Computed values

a-SiO2 (4.1 OH/nm²), dicarbonyl(cyclopentadienyl)(ethyl)ruthenium adsorbed on a full inhibitor layer of acetic acid (bound by AcOH + OH* → C2H3O2* + H2O; 3.4 per nm²), 1.45 nm² supercell
functional: transition-state theory on r²SCAN+rVV10
remark: not checked against measurements; one patch of a glass that a learned potential made; the slab has a lower form; with estimated vibrations
Arrhenius activation energy of molecular desorption (250 °C): 0.62 eV
log10 of the prefactor of molecular desorption in s⁻¹ (250 °C): 17.9
log10 of the rate constant of molecular desorption in s⁻¹ (150 °C): 10.5
log10 of the rate constant of molecular desorption in s⁻¹ (250 °C): 12.0
log10 of the rate constant of molecular desorption in s⁻¹ (350 °C): 12.9